Calculations on β-B<sub>2</sub>O<sub>3</sub> with LDA yield a theoretical band gap of 8.4 eV. In experiments on B2O3 (amorphous), the optical gap is 7.2 eV.